Relaxed structures from a DFT study of the reaction W(CO)6 → W(CO)5* + CO* (dissociative adsorption) on bare Co(0001)

They can include metastable forms and reference structures, such as a clean host or a free molecule. Learned potentials proposed many of the starting structures, and made any amorphous part.

A slab (C6Co64O6W, net moment 113.7 μB), relaxed in r2SCAN+rVV10 with the first 32 atoms held:
77
Lattice="9.8533 0 0 -4.9267 8.5332 0 0 0 27.5" pbc="T T F"
Co 0 1.422 6
Co 2.463 1.422 6
Co 4.927 1.422 6
Co 7.39 1.422 6
Co -1.232 3.555 6
Co 1.232 3.555 6
Co 3.695 3.555 6
Co 6.158 3.555 6
Co -2.463 5.689 6
Co 0 5.689 6
Co 2.463 5.689 6
Co 4.927 5.689 6
Co -3.695 7.822 6
Co -1.232 7.822 6
Co 1.232 7.822 6
Co 3.695 7.822 6
Co 1.232 0.711 8.001
Co 3.695 0.711 8.001
Co 6.158 0.711 8.001
Co 8.622 0.711 8.001
Co 0 2.844 8.001
Co 2.463 2.844 8.001
Co 4.927 2.844 8.001
Co 7.39 2.844 8.001
Co -1.232 4.978 8.001
Co 1.232 4.978 8.001
Co 3.695 4.978 8.001
Co 6.158 4.978 8.001
Co -2.463 7.111 8.001
Co 0 7.111 8.001
Co 2.463 7.111 8.001
Co 4.927 7.111 8.001
Co 4.908 1.428 10.042
Co 1.231 3.546 10.041
Co -1.233 3.556 10.045
Co 6.148 3.558 10.046
Co -2.467 5.696 10.047
Co -3.692 7.834 10.042
Co -0.009 1.412 10.092
Co 2.457 1.425 10.079
Co 7.395 1.419 10.06
Co 3.68 3.569 10.094
Co -0.006 5.704 10.062
Co 2.477 5.683 10.054
Co 4.912 5.685 10.062
Co -1.223 7.829 10.094
Co 1.211 7.814 10.053
Co 3.689 7.844 10.054
Co 6.16 0.716 11.933
Co 1.222 4.983 11.934
Co 2.459 7.113 11.934
Co 4.922 7.105 11.936
Co 4.937 2.824 11.964
Co 0.01 2.868 11.963
Co 7.375 2.858 11.957
Co -1.239 4.964 11.961
Co 6.169 4.985 11.962
Co -2.495 7.113 11.965
Co 1.213 0.688 12.079
Co 3.718 0.715 12.082
Co 8.583 0.706 12.073
Co 2.446 2.87 12.083
Co 3.702 5.011 12.077
Co 0.02 7.085 12.076
C 0.382 0.847 13.703
C 3.003 3.507 13.708
C -0.942 8.444 13.707
O 9.15 0.701 14.206
O 3.418 4.518 14.214
O -0.275 7.571 14.202
W 2.455 1.421 14.386
C 3.97 1.881 15.624
C 1.284 2.52 15.595
C -2.846 8.397 15.601
O 4.822 2.147 16.339
O 0.615 3.139 16.287
O -3.052 7.514 16.298

A slab (C6Co64O6W, net moment 113.6 μB), relaxed in r2SCAN+rVV10 with the first 32 atoms held:
77
Lattice="9.8533 0 0 -4.9267 8.5332 0 0 0 27.5" pbc="T T F"
Co 0 1.422 6
Co 2.463 1.422 6
Co 4.927 1.422 6
Co 7.39 1.422 6
Co -1.232 3.555 6
Co 1.232 3.555 6
Co 3.695 3.555 6
Co 6.158 3.555 6
Co -2.463 5.689 6
Co 0 5.689 6
Co 2.463 5.689 6
Co 4.927 5.689 6
Co -3.695 7.822 6
Co -1.232 7.822 6
Co 1.232 7.822 6
Co 3.695 7.822 6
Co 1.232 0.711 8.001
Co 3.695 0.711 8.001
Co 6.158 0.711 8.001
Co 8.622 0.711 8.001
Co 0 2.844 8.001
Co 2.463 2.844 8.001
Co 4.927 2.844 8.001
Co 7.39 2.844 8.001
Co -1.232 4.978 8.001
Co 1.232 4.978 8.001
Co 3.695 4.978 8.001
Co 6.158 4.978 8.001
Co -2.463 7.111 8.001
Co 0 7.111 8.001
Co 2.463 7.111 8.001
Co 4.927 7.111 8.001
Co 0.007 1.431 10.05
Co 2.46 1.422 10.036
Co 4.942 1.411 10.044
Co 7.389 1.41 10.042
Co 3.686 3.55 10.034
Co 6.158 3.571 10.037
Co -1.241 7.81 10.044
Co 3.701 7.81 10.034
Co -1.217 3.567 10.062
Co 1.222 3.576 10.104
Co -2.459 5.688 10.133
Co -0.013 5.689 10.113
Co 2.439 5.678 10.056
Co 4.931 5.677 10.054
Co -3.675 7.802 10.069
Co 1.226 7.834 10.06
Co 3.676 0.725 11.932
Co 8.645 0.693 11.939
Co 4.901 2.846 11.931
Co 7.375 2.831 11.912
Co 3.651 4.978 11.948
Co 1.256 0.669 11.96
Co 6.184 0.763 12.035
Co 0 2.787 12.029
Co 2.483 2.84 11.969
Co 6.095 4.945 12.031
Co 2.482 7.084 11.954
Co 4.928 7.114 11.954
Co 0.013 7.185 12.007
Co -1.248 4.91 12.157
Co 1.205 4.997 12.166
Co -2.421 7.088 12.171
C 0.182 4.171 13.568
C -2.538 5.709 13.558
C 0.555 7.902 13.677
O 6.074 0.34 14.098
O 0.24 3.064 14.101
O 6.323 5.199 14.08
W -0.488 6.171 14.369
C 1.18 6.117 15.498
C -1.389 7.591 15.48
C -1.198 4.919 15.809
O 2.128 6.085 16.137
O -1.903 8.398 16.107
O -1.573 4.242 16.645

A slab (C6Co64O6W, net moment 113.9 μB), relaxed in r2SCAN+rVV10 with the first 32 atoms held:
77
Lattice="9.8533 0 0 -4.9267 8.5332 0 0 0 27.5" pbc="T T F"
Co 0 1.422 6
Co 2.463 1.422 6
Co 4.927 1.422 6
Co 7.39 1.422 6
Co -1.232 3.555 6
Co 1.232 3.555 6
Co 3.695 3.555 6
Co 6.158 3.555 6
Co -2.463 5.689 6
Co 0 5.689 6
Co 2.463 5.689 6
Co 4.927 5.689 6
Co -3.695 7.822 6
Co -1.232 7.822 6
Co 1.232 7.822 6
Co 3.695 7.822 6
Co 1.232 0.711 8.001
Co 3.695 0.711 8.001
Co 6.158 0.711 8.001
Co 8.622 0.711 8.001
Co 0 2.844 8.001
Co 2.463 2.844 8.001
Co 4.927 2.844 8.001
Co 7.39 2.844 8.001
Co -1.232 4.978 8.001
Co 1.232 4.978 8.001
Co 3.695 4.978 8.001
Co 6.158 4.978 8.001
Co -2.463 7.111 8.001
Co 0 7.111 8.001
Co 2.463 7.111 8.001
Co 4.927 7.111 8.001
Co 4.919 1.429 10.044
Co 7.388 1.431 10.04
Co -0.02 5.69 10.039
Co 2.46 5.715 10.046
Co -1.243 7.824 10.037
Co 0.012 1.42 10.07
Co 2.449 1.417 10.09
Co 1.235 3.546 10.055
Co -1.223 3.565 10.067
Co 3.687 3.56 10.05
Co 6.156 3.58 10.075
Co -2.476 5.679 10.104
Co 4.941 5.691 10.057
Co -3.707 7.832 10.089
Co 1.238 7.831 10.056
Co 3.675 7.821 10.056
Co 3.705 4.95 11.946
Co 1.243 4.973 11.914
Co -0.002 7.128 11.925
Co 3.709 0.703 11.974
Co 6.147 0.738 11.961
Co 8.629 0.735 11.951
Co 0.018 2.827 12.039
Co 2.484 2.842 12.042
Co 7.385 2.838 11.952
Co 4.934 2.862 11.974
Co -1.182 4.95 12.029
Co -2.451 7.139 12.029
Co 2.422 7.103 12.046
Co 4.868 7.126 12.014
Co 1.243 0.706 12.193
Co 6.169 5.005 12.165
C 1.286 2.189 13.461
C -2.442 5.59 13.657
C 3.961 6.88 13.751
O -1.472 4.963 14.069
O 2.804 6.883 14.103
W -3.856 7.048 14.273
O 1.294 2.409 14.62
C -2.176 7.889 15.054
O -1.254 8.396 15.503
C -4.739 8.357 15.562
C 5.745 5.689 15.711
O 9.525 0.503 16.319
O 5.599 4.87 16.498

A slab (C6Co64O6W, net moment 114.5 μB), relaxed in r2SCAN+rVV10 with the first 32 atoms held:
77
Lattice="9.8533 0 0 -4.9267 8.5332 0 0 0 27.5" pbc="T T F"
Co 0 1.422 6
Co 2.463 1.422 6
Co 4.927 1.422 6
Co 7.39 1.422 6
Co -1.232 3.556 6
Co 1.232 3.556 6
Co 3.695 3.556 6
Co 6.158 3.556 6
Co -2.463 5.689 6
Co 0 5.689 6
Co 2.463 5.689 6
Co 4.927 5.689 6
Co -3.695 7.822 6
Co -1.232 7.822 6
Co 1.232 7.822 6
Co 3.695 7.822 6
Co 1.232 0.711 8.001
Co 3.695 0.711 8.001
Co 6.158 0.711 8.001
Co 8.622 0.711 8.001
Co 0 2.844 8.001
Co 2.463 2.844 8.001
Co 4.927 2.844 8.001
Co 7.39 2.844 8.001
Co -1.232 4.978 8.001
Co 1.232 4.978 8.001
Co 3.695 4.978 8.001
Co 6.158 4.978 8.001
Co -2.463 7.111 8.001
Co 0 7.111 8.001
Co 2.463 7.111 8.001
Co 4.927 7.111 8.001
Co -0.005 1.425 10.06
Co 2.461 1.424 10.065
Co 4.92 1.424 10.067
Co 7.385 1.425 10.06
Co -1.236 3.56 10.067
Co 1.227 3.558 10.061
Co 3.69 3.559 10.06
Co 6.153 3.558 10.059
Co -2.465 5.69 10.063
Co -0.007 5.69 10.064
Co 2.458 5.691 10.061
Co 4.922 5.694 10.064
Co -3.702 7.823 10.063
Co -1.237 7.828 10.064
Co 1.228 7.825 10.059
Co 3.692 7.824 10.067
Co 1.227 0.714 11.982
Co 3.691 0.713 12.001
Co 6.157 0.713 11.985
Co 8.617 0.715 11.985
Co -0.003 2.843 11.985
Co 2.457 2.849 11.984
Co 4.926 2.85 11.985
Co 7.385 2.845 11.985
Co -1.236 4.98 12
Co 1.231 4.981 11.985
Co 3.691 4.977 11.985
Co 6.154 4.979 11.982
Co -2.467 7.113 11.983
Co -0.002 7.112 11.981
Co 2.456 7.114 11.985
Co 4.923 7.113 11.999
O 3.749 0.901 15.048
O -1.088 4.798 15.065
O 4.694 7.036 15.068
C 3.274 0.048 15.644
C -1.594 5.639 15.653
C 5.676 7.058 15.655
W -2.474 7.096 16.789
C 6.578 5.629 17.975
C -0.803 7.132 17.976
C -3.34 8.525 17.978
O 1.104 0.784 18.644
O 6.132 4.811 18.636
O 0.126 7.153 18.64

A slab (C6Co64O6W, net moment 113.8 μB), relaxed in r2SCAN+rVV10 with the first 32 atoms held:
77
Lattice="9.8533 0 0 -4.9267 8.5332 0 0 0 27.5" pbc="T T F"
Co 0 1.422 6
Co 2.463 1.422 6
Co 4.927 1.422 6
Co 7.39 1.422 6
Co -1.232 3.555 6
Co 1.232 3.555 6
Co 3.695 3.555 6
Co 6.158 3.555 6
Co -2.463 5.689 6
Co 0 5.689 6
Co 2.463 5.689 6
Co 4.927 5.689 6
Co -3.695 7.822 6
Co -1.232 7.822 6
Co 1.232 7.822 6
Co 3.695 7.822 6
Co 1.232 0.711 8.001
Co 3.695 0.711 8.001
Co 6.158 0.711 8.001
Co 8.622 0.711 8.001
Co 0 2.844 8.001
Co 2.463 2.844 8.001
Co 4.927 2.844 8.001
Co 7.39 2.844 8.001
Co -1.232 4.978 8.001
Co 1.232 4.978 8.001
Co 3.695 4.978 8.001
Co 6.158 4.978 8.001
Co -2.463 7.111 8.001
Co 0 7.111 8.001
Co 2.463 7.111 8.001
Co 4.927 7.111 8.001
Co 2.47 1.431 10.042
Co 4.931 1.423 10.037
Co -1.225 3.52 10.002
Co 3.691 3.554 10.048
Co -2.483 5.734 10.017
Co 4.919 5.686 10.049
Co 0.01 1.422 10.058
Co 7.395 1.42 10.055
Co 1.233 3.574 10.109
Co 6.168 3.561 10.051
Co 0.034 5.683 10.072
Co 2.451 5.692 10.125
Co -3.686 7.829 10.086
Co -1.228 7.809 10.067
Co 1.243 7.821 10.069
Co 3.685 7.817 10.062
Co -1.284 4.947 11.843
Co 3.686 0.707 11.946
Co 6.145 0.745 11.952
Co 8.634 0.734 11.954
Co 1.243 0.758 12.039
Co 2.459 2.842 12.043
Co 4.936 2.841 11.956
Co -0.014 2.877 12.019
Co 7.401 2.862 11.986
Co 3.745 4.967 12.006
Co 6.177 4.99 11.969
Co -0.002 7.116 12.032
Co 4.919 7.105 12.011
Co 2.481 7.148 12.063
Co -2.444 7.107 12.209
Co 1.252 4.958 12.285
C -3.721 7.88 13.438
C 2.619 4.109 13.464
C 1.1 6.474 13.797
W -0.758 5.628 14.09
O 2.091 7.081 14.145
O 2.918 4.139 14.602
O -3.964 7.947 14.589
C -2.565 5.066 14.915
C -0.989 7.322 15.117
O 6.312 4.809 15.449
C 0.111 4.644 15.619
O -1.073 8.313 15.685
O 0.602 4.081 16.484

A slab (C6Co64O6W, net moment 114 μB), relaxed in r2SCAN+rVV10 with the first 32 atoms held:
77
Lattice="9.8533 0 0 -4.9267 8.5332 0 0 0 27.5" pbc="T T F"
Co 0 1.422 6
Co 2.463 1.422 6
Co 4.927 1.422 6
Co 7.39 1.422 6
Co -1.232 3.555 6
Co 1.232 3.555 6
Co 3.695 3.555 6
Co 6.158 3.555 6
Co -2.463 5.689 6
Co 0 5.689 6
Co 2.463 5.689 6
Co 4.927 5.689 6
Co -3.695 7.822 6
Co -1.232 7.822 6
Co 1.232 7.822 6
Co 3.695 7.822 6
Co 1.232 0.711 8.001
Co 3.695 0.711 8.001
Co 6.158 0.711 8.001
Co 8.622 0.711 8.001
Co 0 2.844 8.001
Co 2.463 2.844 8.001
Co 4.927 2.844 8.001
Co 7.39 2.844 8.001
Co -1.232 4.978 8.001
Co 1.232 4.978 8.001
Co 3.695 4.978 8.001
Co 6.158 4.978 8.001
Co -2.463 7.111 8.001
Co 0 7.111 8.001
Co 2.463 7.111 8.001
Co 4.927 7.111 8.001
Co 1.216 3.565 10.037
Co 3.704 3.565 10.037
Co -0.01 5.696 10.033
Co 2.46 5.713 10.033
Co 4.929 5.696 10.032
Co 1.224 7.837 10.044
Co 3.695 7.837 10.044
Co 0.003 1.439 10.062
Co 2.46 1.412 10.054
Co 4.915 1.438 10.061
Co 7.386 1.453 10.085
Co -1.248 3.545 10.102
Co 6.166 3.545 10.102
Co -2.468 5.704 10.1
Co -3.686 7.82 10.08
Co -1.249 7.819 10.082
Co 2.461 2.86 11.907
Co 1.252 5.01 11.924
Co 3.67 5.01 11.925
Co 1.228 0.69 12.028
Co 3.695 0.69 12.03
Co 6.166 0.719 11.96
Co 8.607 0.719 11.959
Co 0.05 2.819 12.019
Co 4.871 2.82 12.022
Co -1.177 4.996 12.018
Co 6.099 4.997 12.021
Co 0.01 7.111 11.966
Co 2.461 7.143 11.971
Co 4.912 7.112 11.965
Co 7.387 2.907 12.221
Co -2.465 7.102 12.206
C 2.461 0.06 13.454
C -0.886 3.717 13.763
C 5.808 3.722 13.764
O 0.064 3.041 14.092
O 4.855 3.051 14.094
W -2.463 4.966 14.258
O 2.46 0.319 14.608
C -1.047 6.205 15.102
C 5.976 6.205 15.104
O -0.248 6.848 15.602
O 5.177 6.848 15.605
C 7.391 3.856 15.928
O 7.392 3.17 16.843

A slab (C6Co64O6W, net moment 114 μB), relaxed in r2SCAN+rVV10 with the first 32 atoms held:
77
Lattice="9.8533 0 0 -4.9267 8.5332 0 0 0 27.5" pbc="T T F"
Co 0 1.422 6
Co 2.463 1.422 6
Co 4.927 1.422 6
Co 7.39 1.422 6
Co -1.232 3.555 6
Co 1.232 3.555 6
Co 3.695 3.555 6
Co 6.158 3.555 6
Co -2.463 5.689 6
Co 0 5.689 6
Co 2.463 5.689 6
Co 4.927 5.689 6
Co -3.695 7.822 6
Co -1.232 7.822 6
Co 1.232 7.822 6
Co 3.695 7.822 6
Co 1.232 0.711 8.001
Co 3.695 0.711 8.001
Co 6.158 0.711 8.001
Co 8.622 0.711 8.001
Co 0 2.844 8.001
Co 2.463 2.844 8.001
Co 4.927 2.844 8.001
Co 7.39 2.844 8.001
Co -1.232 4.978 8.001
Co 1.232 4.978 8.001
Co 3.695 4.978 8.001
Co 6.158 4.978 8.001
Co -2.463 7.111 8.001
Co 0 7.111 8.001
Co 2.463 7.111 8.001
Co 4.927 7.111 8.001
Co -0.012 1.415 10.044
Co 2.458 1.417 10.032
Co 1.208 3.547 10.033
Co 3.692 3.543 10.037
Co -1.249 3.556 10.045
Co -0.011 5.694 10.033
Co 2.448 5.698 10.038
Co 4.94 1.422 10.101
Co 7.361 1.411 10.085
Co 6.138 3.559 10.06
Co -2.469 5.706 10.081
Co 4.934 5.698 10.054
Co -3.689 7.816 10.081
Co -1.247 7.819 10.1
Co 1.233 7.841 10.101
Co 3.68 7.812 10.062
Co 2.423 2.851 11.924
Co 1.214 4.945 11.924
Co 3.68 4.972 11.908
Co 1.224 0.725 11.965
Co 8.608 0.719 11.959
Co 3.648 0.753 12.02
Co -0.029 2.832 11.971
Co 7.387 2.835 11.96
Co 4.919 2.905 12.022
Co -1.227 4.97 11.965
Co 6.177 4.988 12.03
Co 0.011 7.055 12.018
Co 2.51 7.081 12.019
Co 4.943 7.126 12.03
Co 6.103 0.683 12.216
Co -2.458 7.117 12.206
C 6.102 6.367 13.456
C 4.611 1.639 13.765
C 1.26 7.436 13.764
O 4.716 2.8 14.094
O 2.321 6.95 14.092
W -0.608 8.182 14.258
O 5.882 6.239 14.61
C 2.54 0.259 15.105
C -0.974 6.336 15.102
O 1.584 0.629 15.605
O -1.135 5.323 15.602
C 5.282 0.201 15.928
O 5.879 0.544 16.841

A slab (C6Co64O6W, net moment 114.1 μB), relaxed in r2SCAN+rVV10 with the first 32 atoms held:
77
Lattice="9.8533 0 0 -4.9267 8.5332 0 0 0 27.5" pbc="T T F"
Co 0 1.422 6
Co 2.463 1.422 6
Co 4.927 1.422 6
Co 7.39 1.422 6
Co -1.232 3.556 6
Co 1.232 3.556 6
Co 3.695 3.556 6
Co 6.158 3.556 6
Co -2.463 5.689 6
Co 0 5.689 6
Co 2.463 5.689 6
Co 4.927 5.689 6
Co -3.695 7.822 6
Co -1.232 7.822 6
Co 1.232 7.822 6
Co 3.695 7.822 6
Co 1.232 0.711 8.001
Co 3.695 0.711 8.001
Co 6.158 0.711 8.001
Co 8.622 0.711 8.001
Co 0 2.844 8.001
Co 2.463 2.844 8.001
Co 4.927 2.844 8.001
Co 7.39 2.844 8.001
Co -1.232 4.978 8.001
Co 1.232 4.978 8.001
Co 3.695 4.978 8.001
Co 6.158 4.978 8.001
Co -2.463 7.111 8.001
Co 0 7.111 8.001
Co 2.463 7.111 8.001
Co 4.927 7.111 8.001
Co -0.01 1.428 10.034
Co 6.159 3.555 10.027
Co 2.463 1.418 10.061
Co 4.927 1.414 10.087
Co 7.377 1.412 10.063
Co -1.23 3.572 10.063
Co 1.231 3.556 10.052
Co 3.683 3.569 10.057
Co -2.456 5.693 10.086
Co -0.012 5.688 10.064
Co 2.467 5.687 10.058
Co 4.909 5.693 10.057
Co -3.691 7.825 10.062
Co -1.248 7.832 10.08
Co 1.226 7.832 10.064
Co 3.694 7.823 10.052
Co 7.386 2.847 11.94
Co 4.915 2.875 11.947
Co 6.125 4.972 11.946
Co 1.216 0.72 12.006
Co 8.632 0.715 11.96
Co 0.002 2.834 11.96
Co 2.437 2.826 11.981
Co 1.233 4.981 11.957
Co 0 7.111 11.962
Co 2.462 7.109 11.957
Co 4.93 7.143 11.981
Co 3.702 0.746 12.07
Co 6.183 0.725 12.083
Co -1.231 4.949 12.082
Co 3.684 4.984 12.096
Co -2.489 7.086 12.07
C 4.53 0.67 13.824
C 4.082 4.748 13.78
C -2.004 6.41 13.827
O 5.637 0.982 14.183
O -1.718 5.296 14.184
W -2.342 8.463 14.24
O 4.351 4.588 14.89
C 2.134 1.767 15.027
C -4.156 7.924 15.028
O 1.861 2.767 15.511
O 4.697 7.654 15.511
C -1.433 7.943 15.943
O -0.857 7.614 16.876
